Simulation summary

Sc5Co2Te in Fmmm, neutral Te-on-Co antisite, 32-atom cell
functional: SCAN
electronic density of states near the Fermi level (within about 0.4 eV): 0.845 states/eV per atom